DFT results

Compound & Symmetry & System & Functional & Remark & Density of states within about 0.4 eV of the Fermi level [states/eV per atom] \\
\hline
RhCu2In & P4/mmm & - & vdW-DF-cx & - & 0.289 \\
CaMg2Rh & #62 & Va(Rh) (q = 0), simulation box of 32 atoms & GGA-PBEsol & - & 0.516 \\
Sc2Zr3Zn2 & R3m & Mg substituting for Zn (next to 4 Sc, 3 Zn and 4 Zr), 1 in 8 & GGA-PBEsol & doubtful: the average over energy may be far from the value at the Fermi level itself, and can even change the other way & 0.787 \\
Sn3Ge5 & #115 & H(i) (q = 0), simulation box of 32 atoms & HSE & - & 0.108 \\